DFT results

With hybrid DFT (HSE06), we obtain for the Mn–vacancy complex (Mn_Ga–V_N) in wurtzite gallium nitride (charge +1, spin 2, about Cs symmetry, nucleus: Ga with 4 N at 1.94 to 1.98 Å, 3.25 Å from the atom with the most spin) (remark: the isotropic part lacks core polarization) an A_iso(⁶⁹Ga) of 19.7 MHz and a b(⁶⁹Ga) (axial hf term, A∥ = a + 2b) of 0.87 MHz.
Calculations on the F–Ti complex (F_O–Ti_Ga) in β-gallium(III) oxide (charge +1, spin 1/2, on the O site with 3 Ga at a mean 1.91 Å and the Ga site with 6 O at a mean 2.00 Å, about C1 symmetry, nucleus: Ga with 6 O at 1.93 to 2.09 Å, 3.03 Å from the atom with the most spin) with r2SCAN on HSE06 geometries (remark: the isotropic part lacks core polarization; in a test radical the isotropic part was over 25% off the all-electron value) yield an A_iso(⁶⁹Ga) of 202 MHz and a b(⁶⁹Ga) (axial hf term, A∥ = a + 2b) of 1.47 MHz.